First-principles data

When gaseous GeMe3(OAc) (name: (acetato)trimethylgermane) is calculated with G0W0@ωB97X-D3(BJ)//ωB97X-D3(BJ), the IE of occupied level 7, numbered from the top with degenerate levels merged is 13.9 eV, the IE of occupied level 8, numbered from the top with degenerate levels merged is 14.0 eV, the IE of occupied level 9, numbered from the top with degenerate levels merged is 14.2 eV, the IE of occupied level 10, numbered from the top with degenerate levels merged is 14.2 eV, the IE of occupied level 11, numbered from the top with degenerate levels merged is 14.6 eV and the IE of occupied level 12, numbered from the top with degenerate levels merged is 15.3 eV.

When hafnium at the gallium position paired with a vacancy on the oxygen sublattice in beta-gallium oxide (No. 12) (mean bond lengths 2.00 Å to the 6 O neighbours of the Ga site and 1.87 Å to the 3 Ga neighbours of the O site, net magnetization 1 μB at charge +2 and 0 μB at charge +1, metastable configuration of charge +2) is calculated with HISS (remark: one charge is never the lowest (negative U); the pair isn't bound at some charges; the host also self-traps holes; such values missed their lab check), the emission bandwidth at 0 K for hole capture by a center of charge +1 is 0.53 eV.